Computed values

## β1-NiZn [P4/mmm, No. 123], (110) facet, 9.4 Å thick film
GGA-PBEsol results
density of states within about 0.2 eV of the Fermi energy: 0.486 states/eV per atom

## Co₄Pt₂Ni [C2/m, No. 12], (100) facet, 8.5 Å thick film
optB88-vdW results
density of states within about 0.2 eV of the Fermi energy: 1.271 states/eV per atom
spin polarisation of the electronic states near the Fermi level: -67.16 %
maximum site-projected spin moment: 1.914 μ_B

## NaLiO4 [P2/m], (110) surface, 7.6 Å film
GGA-PBEsol results
density of states within about 0.2 eV of the Fermi energy: 0.969 states/eV per atom

## Hf2TiN3 [I4/mmm], (110) surface, 6.7 Å film
GGA-PBE results
density of states within about 0.2 eV of the Fermi energy: 0.384 states/eV per atom